CoF₆Y in R3̄, same cell size and shape as InCoF₆; DFT-LDA; density of electronic states g(E) within roughly 0.2 eV on either side of the Fermi level: 0.963 states/eV per atom; spin polarisation in the vicinity of the Fermi level: -99.82 %; largest local magnetic moment (spin contribution): 3.090 Bohr magnetons
Al₃Cu in Pmmn; OFR2; density of electronic states g(E) within roughly 0.2 eV on either side of the Fermi level: 0.298 states/eV per atom
Au₂Si₅Sr₂Zn in Amm2; GGA-PBEsol; density of electronic states g(E) within roughly 0.2 eV on either side of the Fermi level: 0.364 states/eV per atom
InLuScZn in I4/mmm, +1.5% (110) biaxial strain; GGA-PBEsol; density of electronic states g(E) within roughly 0.2 eV on either side of the Fermi level: 0.735 states/eV per atom; strain energy: 2.468 meV/atom; mean in-plane stress σ∥ (positive = tensile): 1.257 GPa
L12 Ir₃Ta in Pm3̄m; HISS; density of electronic states g(E) within roughly 0.2 eV on either side of the Fermi level: 0.189 states/eV per atom; Fermi-surface average of vF: 8.798 10⁵ m/s
MoNi₂ in Immm, same cell size and shape as MoPt₂; r²SCAN; density of electronic states g(E) within roughly 0.2 eV on either side of the Fermi level: 0.913 states/eV per atom; Fermi-surface average of vF: 3.226 10⁵ m/s
MgHg2O3 in P-3m1; WC; density of electronic states g(E) within roughly 0.2 eV on either side of the Fermi level: 0.230 states/eV per atom
CuLa₂Si₃ in P6̄m2, same cell size and shape as La₂AgSi₃; optB88-vdW (remark: doubtful); density of electronic states g(E) within roughly 0.2 eV on either side of the Fermi level: 0.594 states/eV per atom